Calculations on an O atom (of a hydroxyl; neighbours Ga at 1.91 Å (which has 4 O), Zn at 2.01 Å (4 O), In at 2.41 Å (6 O); H at 0.996 Å; 1.0 Å from the defect) at interstitial H (charge +1; as a hydroxyl; nearest metals Zn at 2.4 Å, Ga at 2.5 Å, Ga at 2.5 Å, In at 2.6 Å and In at 3.0 Å) in amorphous InGaZnO4 of low density (5.53 g/cm³) (1 eV broadening, energy scale calibrated to ZnO's measured peak) with r²SCAN with a full core hole (remark: not checked against measurements; a learned potential made the glass) yield an O K-edge XANES peak height (absolute cross section, peak 1 of 3) of 0.82 Mb, an O K-edge XAS peak cross-section (peak 2 of 3) of 1.61 Mb and a σ_abs at the 3rd of 3 O K-edge peaks of 0.96 Mb.